Simulation summary

* AuHfIn [P-6m2, no. 187]: DFT (PBEsol) formation energy -0.34 eV per atom
* (0 1 0)-oriented As4Ga2In3P surface [Cm, no. 8], 4.2 Å film: DFT (r2SCAN) conduction band minimum below the vacuum level 3.51 eV
* Ge5Se2Sn2Te5 [Cm, no. 8], S(Se) center (next to 6 Ge), 1 in 6: PET-OMat-S (machine-learned potential) energy of substitution 0.10 eV
* FSe2 [P1, no. 1], Cl(Se) center (site 4 of 4), 12.5% Cl: r²SCAN+D4 calculated electronic gap between occupied and empty levels 0.000 eV
* MgMn2SnO6 [R3]: DFT (PBEsol) largest on-site spin moment 3.720 μ_B
* chalcopyrite cadmium silicon diarsenide, Ga(Cd) center, 1 in 10: DFT (r2SCAN) energy of substitution 0.92 eV
* Ag3Ba5 [P63/mcm, no. 193], La(Ba) center (14-fold site), 1 in 20: AM05 electronic density of states near the Fermi level (within about 0.4 eV) 0.920 states/eV per atom
* Au5Mg3PdZn3 [Imm2, no. 44]: AM05 electronic density of states near the Fermi level (within about 0.4 eV) 0.264 states/eV per atom
* Fe4SeS5 [C2]: DFT (r2SCAN) calculated Eg 0.00 eV
* Co3Fe4Pd [I4/mmm, no. 139], Rh(Co) center (next to 4 Co and 8 Fe), 1 in 12: MACE-MPA-0 (machine-learned potential) (remark: doubtful: it relaxed to a cell whose proportions differ from the given one's by over 8%) energy of substitution 0.15 eV
* (1 1 0)-oriented Cu2Nb surface [I4/mmm, no. 139], 9.6 Å film: r²SCAN+SOC (remark: doubtful: it includes the strain energy of another functional's geometry) γ_surf 2.04 J m-2
* Rh5Sn7 [I4mm, no. 107], Vac(Rh)^× center (10-fold site), 36-atom cell, Sn-rich: rev-vdW-DF2 (remark: doubtful: it includes the strain energy of another functional's geometry) ΔEf 0.34 eV
* Co3NiSi4 [P4/mmm, no. 123], Fe(Co) center (site 3 of 3), 1 in 12: DFT (PBEsol) electronic density of states near the Fermi level (within about 0.4 eV) 0.644 states/eV per atom, spin polarization around the Fermi energy -17.35 %, cell spin magnetic moment 4.15 μ_B, largest on-site spin moment 0.907 μ_B
* Ni4Al [I4/m], (001) surface, 7.1 Å film: PET-OMat-S (machine-learned potential) γ_surf 2.30 J m-2
* AgCu4Gd [F-43m, no. 216], Ag(Cu)^× center, 24-atom cell: hybrid DFT (HSE06) electronic density of states near the Fermi level (within about 0.4 eV) 0.364 states/eV per atom, spin polarization around the Fermi energy -12.60 %, cell spin magnetic moment 29.85 μ_B, largest on-site spin moment 7.140 μ_B
* CaN2Sn [R-3m, no. 166], Li(i)^× center, 28-atom cell, from the pure elements: MACE-MPA-0 (machine-learned potential) ΔEf 1.55 eV
* Ge2Mn12SiSn [Fm-3, no. 202]: r²SCAN+rVV10 total magnetic moment per atom 2.75 μB/atom
* (0 1 0)-oriented Cd3CsLiO4 surface [Cm, no. 8], 7.5 Å film: DFT-LDA calculated Eg 1.18 eV
* Pd8W [I4/mmm, no. 139]: PET-OMAD-S (machine-learned potential) elastic constant C44 98.15 GPa, maximum zone-centre phonon frequency ω_max of the modelled cell 220.9 1/cm, polycrystalline Poisson's ratio ν (Hill average) 0.341, polycrystalline longitudinal sound velocity 4.834 km/s, isotropic aggregate VS 2.377 km/s, Debye temperature (elastic) 325.7 K
* BeCd3Te4 [I-42m], (100) surface, 15.7 Å film: DFT (r2SCAN) conduction band minimum below the vacuum level 4.63 eV
* MoS6Se2Ta3 [Imm2, no. 44]: OFR2 electronic density of states near the Fermi level (within about 0.4 eV) 0.528 states/eV per atom
* BN2Ti4 [Cmcm, no. 63], As(N) center, 1 in 12: HSE03 electronic density of states near the Fermi level (within about 0.4 eV) 0.350 states/eV per atom
* MgZn3S4 [Cm]: hybrid DFT (HSE06) length of lattice vector a 14.34 Å, cell length b 3.879 Å, lattice parameter c 6.723 Å, mass density 3.505 g cm⁻³, mean nearest-neighbor separation 2.360 Å, β (conventional cell) 117.9 degrees
* O7SrV3 [Pmmn, no. 59]: EV93 largest on-site spin moment 1.014 μ_B